First-principles data

| Formula | System | Method | Remark | Log10 of the uptake rate on Mo(110) over that on Si3N4 (250 °C) | Log10 of the uptake rate on Mo(110) over that on Si3N4 (400 °C) | Log10 of the uptake rate on Mo(110) over that on Si3N4 (550 °C) |
|---|---|---|---|---|---|---|
| Mo(110) (bare) against a-Si3N4 terminated by NH2 at 4.3 per nm² and NH at 4.3 per nm² | initial uptake of MoO2Br2 after the inhibitor aniline (100 Pa; a layer with a one-molecule gap in each cell wherever it stays), precursor at 10 Pa | transition-state theory on r2SCAN+rVV10 (no better than guessing on published processes) | this method missed its lab check on sticking probabilities; first steps on ideal surfaces, not a film's selectivity; one patch of a glass that a learned potential made; the slab has a lower form; this approach missed its lab check on selectivity; uptake on Mo(110) may be too high | 0.0 | 0.0 | 0.2 |